We ran WC on RuWO5 [Amm2, No. 38] (-1.5% biaxial strain in the (100) plane) and found that its density of states at the Fermi level is 0.259 states/eV per atom.
When Ni4FePt3 [I4/mmm, No. 139] is calculated with PBE, the density of states at the Fermi level is 1.144 states/eV per atom and the largest spin moment on one atom is 3.090 μB.
We ran PBE on CaGa5 [F-43m, No. 216] (at 2 GPa) and found that its density of states at the Fermi level is 0.596 states/eV per atom.
When Rb2NbPAs [Immm, No. 71] is calculated with PBEsol, the density of states at the Fermi level is 1.907 states/eV per atom.
We ran revPBE on TiTa [P3m1, No. 156] and found that its density of states at the Fermi level is 1.471 states/eV per atom.
When Cu5CoSn2 [Pmm2, No. 25] (at 10 GPa) is calculated with PBE, the density of states at the Fermi level is 0.492 states/eV per atom.
When VTaTiC3 [P3m1, No. 156] is calculated with PBEsol, the density of states at the Fermi level is 0.331 states/eV per atom.
When Hf5CN4 [I4/m] is calculated with PW91, the density of states at the Fermi level is 0.247 states/eV per atom.